Within GGA-PBEsol, Ni(Co) (next to 2 Co, 2 Pt and 6 Si) in Co₂PtPdSi₄ (Pm) (1/8 substitution) is found to have a substitution energy of 0.18 eV.
Within MACE-MPA-0 (machine-learned potential), neutral V(Zn) in MgCaZnO₃ (P3m1) (pure-element reservoirs, 24-atom supercell) is found to have a formation energy of 4.63 eV.
Within r²SCAN, FeCoMnNi (P4mm) is found to have a density of states within about 0.4 eV of the Fermi level of 0.493 states/eV per atom, a spin polarisation near the Fermi level of -43.00 % and a largest spin moment on one atom of 3.646 μB.
In experiments on RbCl (NaCl structure, Fm-3m), the band gap is 8.5 eV. B2 RbCl was studied in HSE06@PBE, where its calculated smallest direct gap equals 6.528 eV.
A (11-20) slab of Sn₅SeTe₄ (R-3m) (8.8 Å thick film) was studied in r²SCAN, where its electron affinity equals 3.95 eV.
A (100) slab of BaCuNiAs₂ (I-4m2) (6.3 Å thick film) was studied in LDA, where its work function equals 3.86 eV.
The (11-20) surface of MoP (P-6m2) (11.2 Å film) was studied in LDA (remark: doubtful: it includes the strain energy of another functional's geometry), where its surface energy equals 2.82 J/m2.
Ag substituting for Ru in RuPt (P4/mmm) (under -1.6% of biaxial strain in the (001) plane, 1 in 16) was studied in GGA-PBEsol, where its substitution energy equals 0.35 eV.
Pb(Sn) in bct Sn (I4/mmm) (6.25% Pb substitution) was studied in r²SCAN, where its lattice constant a equals 4.042 Å, its lattice constant c equals 3.376 Å, its mean distance from the doped site to its 10 nearest neighbours equals 3.393 Å and its change in volume per atom equals 1.676 %.
A (100) slab of YMnAl (P4/nmm) (6.3 Å thick film) was studied in GGA-PBEsol, where its calculated band gap equals 0.00 eV.
Within Stillinger-Weber (force field), Zn₄Se₂STe (Pm) is found to have a shear modulus (Hill average) of 33.68 GPa, a Young's modulus (Hill average) of 88.49 GPa, a highest zone-centre vibration of the computed cell of 420.4 cm⁻¹, an energy of mixing from Zn4Se3Te and Zn4S3Te in the Amm2 structure of 1.578 meV/atom, a Poisson's ratio (Hill average) of 0.314 and a longitudinal speed of sound in a polycrystal of 4.932 km/s.
Within GGA-PBE, Nb₂CN (Imm2) is found to have a formation energy of -0.72 eV/atom.